According to LAK, ScRh3C (Pm-3m) (geometry optimized at the r²SCAN level) (remark: its Fermi surface is small, so slight doping could change this greatly) has a G/A (ballistic) across (001) of 0.0464 ×10¹⁵ S/m², a G/A (ballistic) across (110) of 0.0420 ×10¹⁵ S/m² and a G/A (ballistic) across (111) of 0.0421 ×10¹⁵ S/m².
At the r2SCAN level, Li2Ca2Ta3O10 (I4/mmm) (r2SCAN structure) shows a G/A (ballistic) across (001) of 0.0139 ×10¹⁵ S/m², a G/A (ballistic) across (100) of 0.219 ×10¹⁵ S/m², a G/A (ballistic) across (110) of 0.216 ×10¹⁵ S/m², a G/A (ballistic) across (101) of 0.216 ×10¹⁵ S/m² and a G/A (ballistic) across (111) of 0.215 ×10¹⁵ S/m².
At the LAK level, HfIrGe (Pnma) (r2SCAN-relaxed structure, b < a < c) shows a G/A (ballistic) across (001) of 0.426 ×10¹⁵ S/m², a G/A (ballistic) across (100) of 0.352 ×10¹⁵ S/m², a G/A (ballistic) across (010) of 0.378 ×10¹⁵ S/m², a G/A (ballistic) across (110) of 0.362 ×10¹⁵ S/m², a G/A (ballistic) across (101) of 0.400 ×10¹⁵ S/m² and a G/A (ballistic) across (011) of 0.403 ×10¹⁵ S/m².
At the r2SCAN level, LaAg2Si2 (I4/mmm) (r2SCAN structure) shows a G/A (ballistic) across (001) of 0.361 ×10¹⁵ S/m², a G/A (ballistic) across (100) of 0.355 ×10¹⁵ S/m², a G/A (ballistic) across (110) of 0.344 ×10¹⁵ S/m², a G/A (ballistic) across (101) of 0.363 ×10¹⁵ S/m² and a G/A (ballistic) across (111) of 0.354 ×10¹⁵ S/m².
According to PBEsol, CaPdCd2 (Pnma) (r2SCAN structure, axes c < a < b) has a G/A (ballistic) across (001) of 0.428 ×10¹⁵ S/m², a G/A (ballistic) across (100) of 0.452 ×10¹⁵ S/m², a G/A (ballistic) across (010) of 0.504 ×10¹⁵ S/m², a G/A (ballistic) across (110) of 0.488 ×10¹⁵ S/m², a G/A (ballistic) across (101) of 0.437 ×10¹⁵ S/m² and a G/A (ballistic) across (011) of 0.445 ×10¹⁵ S/m².
According to r²SCAN + SOC, La2Ni2Zn (Immm) (r2SCAN structure, axes a < b < c) has a G/A (ballistic) across (001) of 0.341 ×10¹⁵ S/m², a G/A (ballistic) across (100) of 0.548 ×10¹⁵ S/m², a G/A (ballistic) across (010) of 0.481 ×10¹⁵ S/m², a G/A (ballistic) across (110) of 0.508 ×10¹⁵ S/m², a G/A (ballistic) across (101) of 0.514 ×10¹⁵ S/m² and a G/A (ballistic) across (011) of 0.459 ×10¹⁵ S/m².
According to r2SCAN, WGe2 (Pnma) (r2SCAN structure, axes b < a < c) has a G/A (ballistic) across (001) of 0.0947 ×10¹⁵ S/m², a G/A (ballistic) across (100) of 0.0877 ×10¹⁵ S/m², a G/A (ballistic) across (010) of 0.120 ×10¹⁵ S/m², a G/A (ballistic) across (110) of 0.114 ×10¹⁵ S/m², a G/A (ballistic) across (101) of 0.0960 ×10¹⁵ S/m² and a G/A (ballistic) across (011) of 0.118 ×10¹⁵ S/m².
According to HSE06, Hf2Ni (I4/mcm) (geometry optimized at the r²SCAN level) has a G/A (ballistic) across (001) of 0.274 ×10¹⁵ S/m², a G/A (ballistic) across (100) of 0.206 ×10¹⁵ S/m², a G/A (ballistic) across (110) of 0.193 ×10¹⁵ S/m², a G/A (ballistic) across (101) of 0.250 ×10¹⁵ S/m² and a G/A (ballistic) across (111) of 0.238 ×10¹⁵ S/m².